Within PET-OMAD-S (machine-learned potential), ordered MgSe0.5S0.5 (P3m1, No. 156) (m/n superlattice, m = 3, n = 3) is found to have a κl,avg (300 K) of 7.801 W m-1 K-1, a κph(300 K) perpendicular to the c axis of 9.688 W m-1 K-1, a c-axis component of the lattice thermal conductivity tensor at room temperature of 4.027 W m-1 K-1 and an orientation-averaged phonon thermal conductivity at room temperature for isotopically pure material of 8.105 W m-1 K-1.